First-principles data

fluorinated (-111) face of monoclinic-phase HfO2 carrying 18.3 fluorine atoms per square nanometer, surface Hf atom (bonded to 4 F and 4 O; 2.3 Å below the adsorbate-free surface's top heavy atom) beside intact adsorbed MoO2Cl2, at a coverage of 0.76/nm² by PBEsol ΔSCF on r2SCAN+rVV10 geometries (remark: its lab check passed, but had no case like this; the surface is metastable, as it has a lower form; its calibration, in a metal, may not carry over; a bond of the surface opens; less sure for a transition metal in a compound) → hafnium 4f7/2 ionisation energy referred to the adsorbate-free surface's vacuum level after calibration against a single measured line 24.32 eV